{"formula": "Pd6Ge2As", "sg": "P31m", "case": "Pb dopant on a Ge site, 1 in 12", "xc": "WC", "remark": "doubtful: it includes the strain energy of another functional's geometry", "ΔE_sub [eV]": 1.21}
{"formula": "AgAt(110) slab", "sg": "F-43m", "case": "7.0 Å film", "xc": "WC", "calculated energy gap [eV]": 1.45}
{"formula": "TaRuCu2", "sg": "I4/mmm", "case": "(100) surface, 3.6 Å film", "xc": "N12", "WF [eV]": 3.94}
{"formula": "Pt3ZnPb2 intermetallic", "sg": "Cmcm", "xc": "SevenNet-l3i5 (machine-learned potential)", "remark": "doubtful: it relaxed to a cell whose proportions differ from the given one's by over 8%", "formation enthalpy [eV/atom]": -0.28}